First-principles data

According to r²SCAN, an In atom (bonded to 5 O; 3.91 Å from the defect) at interstitial H (charge -1; as H on metal; nearest metals Zn at 1.7 Å, In at 1.9 Å, Zn at 2.8 Å, Zn at 3.0 Å and Zn at 3.4 Å) in amorphous In-Zn oxide (In:Zn = 2:1) (remark: such values missed their lab check, which had only other elements; a learned potential made the glass; usually not the lowest form at this charge; includes a lasting rearrangement of the glass) has a ¹¹⁵In quadrupolar coupling constant C_Q of 246 MHz and an EFG asymmetry parameter η of 0.44. According to HSE06 on r²SCAN geometries, an In atom (bonded to 5 O; 3.81 Å from the defect) at an O vacancy (charge +2; the missing O was bonded to 1 In and 2 Ga; nearest metals Ga at 2.0 Å, Ga at 2.1 Å, In at 2.2 Å, Ga at 3.3 Å and Ga at 3.5 Å) in amorphous In-Ga oxide (In:Ga = 1:2) (remark: such values missed their lab check, which had only other elements; a learned potential made the glass) has a ¹¹⁵In quadrupolar coupling constant C_Q of -199 MHz. According to r²SCAN, an In atom (bonded to 6 O; 3.87 Å from the defect) (the lower in coupling of 2 such) at an O vacancy with one H 5.5 Å away (charge +1; as H on metal; the missing O was bonded to 1 In and 2 Ga; the metals nearest to the vacant site are Ga at 1.8 Å, Ga at 2.1 Å, In at 2.3 Å, Ga at 2.8 Å and Ga at 3.3 Å) in In-Ga-Zn oxide (amorphous, 2:3:1 metal atomic ratio) (remark: such values missed their lab check, which had only other elements; a learned potential made the glass) has a ¹¹⁵In quadrupolar coupling constant C_Q of -379 MHz and an EFG asymmetry parameter η of 0.43. According to LAK on r²SCAN geometries, an In atom (bonded to 5 O; 3.18 Å from the defect) at interstitial H (charge -1; as a hydroxyl; nearest metals In at 2.5 Å, In at 2.7 Å, In at 2.8 Å, In at 2.8 Å and In at 3.1 Å) in amorphous indium zinc oxide with an atomic In:Zn ratio of 1:1 (remark: such values missed their lab check, which had only other elements; a learned potential made the glass; it may ionize in a larger cell; metals trap two of the electrons, and in HSE06 such forms are almost never as stable as charge +1) has a ¹¹⁵In quadrupolar coupling constant C_Q of -75 MHz. At the r²SCAN with semicore states level, an In atom (bonded to 5 O at 2.03 to 2.24 Å) in In-Ga-Zn oxide (amorphous, 5:1:3 metal atomic ratio) (defect-free, quenched sample 6) (remark: such values missed their lab check, which had only other elements; a learned potential made the glass) shows a ¹¹⁵In quadrupolar coupling constant C_Q of -346 MHz. At the r²SCAN level, an In atom (bonded to 6 O; 3.85 Å from the defect) at an O vacancy with one H 3.3 Å away (charge -1; as H on metal; the missing O was bonded to 3 In; the metals nearest to the vacant site are In at 1.4 Å, In at 1.9 Å, In at 2.3 Å, In at 3.1 Å and In at 3.8 Å) in glassy In2O3 (remark: such values missed their lab check, which had only other elements; a learned potential made the glass; metals trap two of the electrons, and in HSE06 such forms are almost never as stable as charge +1) shows a ¹¹⁵In quadrupolar coupling constant C_Q of -288 MHz and an EFG asymmetry parameter η of 0.89. At the HSE06 on r²SCAN geometries level, an In atom (bonded to 5 O; 3.01 Å from the defect) at an O vacancy with one H 2.3 Å away (charge -1; as H on metal; the missing O was bonded to 3 In and 1 Ga; the metals nearest to the vacant site are In at 1.9 Å, In at 1.9 Å, Ga at 2.1 Å, In at 2.6 Å and Ga at 3.6 Å) in amorphous InGaZnO4 (remark: such values missed their lab check, which had only other elements; a learned potential made the glass; it may ionize in a larger cell; metals trap two of the electrons, and in HSE06 such forms are almost never as stable as charge +1) shows a ¹¹⁵In quadrupolar coupling constant C_Q of -192 MHz. At the HSE06 on r²SCAN geometries level, an In atom (bonded to 5 O; 3.93 Å from the defect) at an O vacancy (charge 0; the missing O was bonded to 3 In and 1 Ga; nearest metals Ga at 1.6 Å, In at 2.0 Å, In at 2.6 Å, In at 2.6 Å and In at 3.6 Å) in amorphous In-Ga-Zn oxide (In:Ga:Zn = 3:2:1) (remark: such values missed their lab check, which had only other elements; a learned potential made the glass) shows a ¹¹⁵In quadrupolar coupling constant C_Q of -291 MHz. According to LAK on r²SCAN geometries, an In atom (bonded to 4 O and 1 H; to 4 O without the defect; 2.10 Å from the defect) at an O vacancy holding two H (charge 0; as two H on metals; the missing O was bonded to 1 In, 1 Ga and 2 Zn; nearest metals Ga at 1.8 Å, Zn at 2.1 Å, In at 2.4 Å, Zn at 2.6 Å and Ga at 3.3 Å) in In-Ga-Zn oxide (amorphous, 1:1:4 metal atomic ratio) (remark: such values missed their lab check, which had only other elements; a learned potential made the glass) has a ¹¹⁵In quadrupolar coupling constant C_Q of -137 MHz. At the r²SCAN level, an In atom (with a share of the trapped electrons; neighbours O at 2.10, 2.19, 2.25 and 2.30 Å; nearest metal Ga at 2.67 Å; 1.52 Å from the defect) at an O vacancy with one H 3.5 Å away (charge -1; as H on metal; the missing O was bonded to 1 In and 2 Ga; the metals nearest to the vacant site are In at 1.5 Å, Ga at 1.7 Å, In at 2.6 Å, Ga at 2.9 Å and Ga at 3.2 Å) in In-Ga-Zn oxide (amorphous, 1:2:1 metal atomic ratio) (remark: such values missed their lab check, which had only other elements; a learned potential made the glass; metals trap two of the electrons, and in HSE06 such forms are almost never as stable as charge +1) shows a ¹¹⁵In quadrupolar coupling constant C_Q of -365 MHz and an EFG asymmetry parameter η of 0.31. At the LAK on r²SCAN geometries level, an In atom (bonded to 6 O; 3.29 Å from the defect) at interstitial H (charge -1; as H on metal; nearest metals In at 1.9 Å, In at 2.0 Å, In at 2.9 Å, In at 3.1 Å and In at 3.3 Å) in amorphous In-Zn oxide (In:Zn = 5:1) (remark: such values missed their lab check, which had only other elements; a learned potential made the glass; usually not the lowest form at this charge; includes a lasting rearrangement of the glass) shows a ¹¹⁵In quadrupolar coupling constant C_Q of -128 MHz. At the r²SCAN level, an In atom (bonded to 6 O; 3.45 Å from the defect) at interstitial H (charge -1; as H on metal; nearest metals Ga at 1.8 Å, In at 1.9 Å, Zn at 3.0 Å, In at 3.4 Å and In at 3.4 Å) in In-Ga-Zn oxide (amorphous, 3:1:1 metal atomic ratio) (remark: such values missed their lab check, which had only other elements; a learned potential made the glass; usually not the lowest form at this charge) shows a ¹¹⁵In quadrupolar coupling constant C_Q of 165 MHz and an EFG asymmetry parameter η of 0.51. According to r²SCAN, an In atom (bonded to 6 O; 3.90 Å from the defect) at interstitial H (charge -1; as H on metal; nearest metals Zn at 1.6 Å, In at 1.9 Å, Zn at 2.1 Å, Zn at 2.6 Å and Zn at 3.2 Å) in amorphous indium zinc oxide with an atomic In:Zn ratio of 1:2 (remark: such values missed their lab check, which had only other elements; a learned potential made the glass; usually not the lowest form at this charge) has a ¹¹⁵In quadrupolar coupling constant C_Q of 168 MHz and an EFG asymmetry parameter η of 0.05. At the r²SCAN level, an In atom (bonded to 5 O; 3.77 Å from the defect) at an O vacancy with one H 3.8 Å away (charge -1; as H on metal; the missing O was bonded to 3 Ga; the metals nearest to the vacant site are Ga at 1.4 Å, In at 2.1 Å, Zn at 2.4 Å, Ga at 3.3 Å and Ga at 3.4 Å) in In-Ga-Zn oxide (amorphous, 1:3:2 metal atomic ratio) (remark: such values missed their lab check, which had only other elements; a learned potential made the glass; metals trap two of the electrons, and in HSE06 such forms are almost never as stable as charge +1) shows a ¹¹⁵In quadrupolar coupling constant C_Q of -299 MHz and an EFG asymmetry parameter η of 0.48. At the r²SCAN level, an In atom (with a share of the trapped electrons; neighbours O at 2.08, 2.16 and 2.19 Å; H at 2.24 Å; nearest metal Zn at 2.56 Å; 1.97 Å from the defect) at an O vacancy with one H 3.7 Å away (charge -1; as H on metal; the missing O was bonded to 2 In and 2 Zn; the metals nearest to the vacant site are Zn at 1.8 Å, In at 2.0 Å, Zn at 2.3 Å, In at 2.7 Å and In at 3.4 Å) in In-Ga-Zn oxide (amorphous, 5:1:6 metal atomic ratio) (remark: such values missed their lab check, which had only other elements; a learned potential made the glass; it may ionize in a larger cell; metals trap two of the electrons, and in HSE06 such forms are almost never as stable as charge +1) shows a ¹¹⁵In quadrupolar coupling constant C_Q of 253 MHz and an EFG asymmetry parameter η of 0.84. According to r²SCAN with semicore states, an In atom (bonded to 6 O at 2.12 to 2.29 Å) in amorphous indium gallium oxide with an atomic In:Ga ratio of 2:1 (defect-free, quenched sample 7) (remark: such values missed their lab check, which had only other elements; a learned potential made the glass) has a ¹¹⁵In quadrupolar coupling constant C_Q of 149 MHz. At the r²SCAN level, an In atom (bonded to 5 O; to 6 O without the defect; 2.43 Å from the defect) at an O vacancy (charge +2; the missing O was bonded to 3 In and 1 Zn; nearest metals Zn at 2.4 Å, In at 2.4 Å, In at 2.5 Å, In at 2.7 Å and In at 2.9 Å) in In-Ga-Zn oxide (amorphous, 1:3:6 metal atomic ratio) (remark: such values missed their lab check, which had only other elements; a learned potential made the glass; includes a lasting rearrangement of the glass) shows a ¹¹⁵In quadrupolar coupling constant C_Q of 235 MHz and an EFG asymmetry parameter η of 0.47. According to r²SCAN with semicore states, an In atom (bonded to 6 O at 2.12 to 2.37 Å) in amorphous indium gallium oxide with an atomic In:Ga ratio of 3:1 (defect-free, quenched sample 8) (remark: such values missed their lab check, which had only other elements; a learned potential made the glass) has a ¹¹⁵In quadrupolar coupling constant C_Q of -145 MHz. According to LAK on r²SCAN geometries, an In atom (bonded to 6 O at 2.12 to 2.37 Å) in amorphous indium zinc oxide with an atomic In:Zn ratio of 1:3 (defect-free, quenched sample 5) (remark: such values missed their lab check, which had only other elements; a learned potential made the glass) has a ¹¹⁵In quadrupolar coupling constant C_Q of 131 MHz. At the LAK on r²SCAN geometries level, an In atom (bonded to 5 O at 2.06 to 2.29 Å) in amorphous In-Ga oxide (In:Ga = 1:1) (defect-free, quenched sample 8) (remark: such values missed their lab check, which had only other elements; a learned potential made the glass) shows a ¹¹⁵In quadrupolar coupling constant C_Q of -158 MHz. At the r²SCAN level, an In atom (bonded to 5 O; 3.53 Å from the defect) at an O vacancy holding one H (charge -1; as H on metal; the missing O was bonded to 1 In and 2 Ga; nearest metals Ga at 1.6 Å, In at 1.7 Å, Ga at 2.1 Å, In at 3.5 Å and In at 3.6 Å) in In-Ga-Zn oxide (amorphous, 4:1:1 metal atomic ratio) (remark: such values missed their lab check, which had only other elements; a learned potential made the glass; it may ionize in a larger cell; metals trap two of the electrons, and in HSE06 such forms are almost never as stable as charge +1; the sign means little, as η is near 1) shows a ¹¹⁵In quadrupolar coupling constant C_Q of -321 MHz and an EFG asymmetry parameter η of 0.99. At the r²SCAN level, an In atom (bonded to 7 O; 3.26 Å from the defect) at interstitial H (charge -1; as a hydroxyl; nearest metals Zn at 2.4 Å, Zn at 2.5 Å, In at 2.7 Å, In at 2.9 Å and In at 3.0 Å) in In-Ga-Zn oxide (amorphous, 2:1:2 metal atomic ratio) (remark: such values missed their lab check, which had only other elements; a learned potential made the glass; it may ionize in a larger cell; metals trap two of the electrons, and in HSE06 such forms are almost never as stable as charge +1; includes a lasting rearrangement of the glass) shows a ¹¹⁵In quadrupolar coupling constant C_Q of -130 MHz and an EFG asymmetry parameter η of 0.41. At the LAK on r²SCAN geometries level, an In atom (bonded to 5 O; 3.97 Å from the defect) at an O vacancy (charge +2; the missing O was bonded to 1 In and 2 Ga; nearest metals In at 1.8 Å, Ga at 2.2 Å, Ga at 2.5 Å, In at 3.2 Å and Ga at 3.5 Å) in In-Ga-Zn oxide (amorphous, 1:4:1 metal atomic ratio) (remark: such values missed their lab check, which had only other elements; a learned potential made the glass; includes a lasting rearrangement of the glass) shows a ¹¹⁵In quadrupolar coupling constant C_Q of 133 MHz. According to HSE06 on r²SCAN geometries, an In atom (bonded to 6 O; 3.89 Å from the defect) at an O vacancy (charge 0; the missing O was bonded to 1 In and 2 Ga; nearest metals Ga at 1.5 Å, Ga at 1.7 Å, In at 2.2 Å, Ga at 3.5 Å and Ga at 3.6 Å) in amorphous indium gallium oxide with an atomic In:Ga ratio of 1:5 (remark: such values missed their lab check, which had only other elements; a learned potential made the glass) has a ¹¹⁵In quadrupolar coupling constant C_Q of 263 MHz.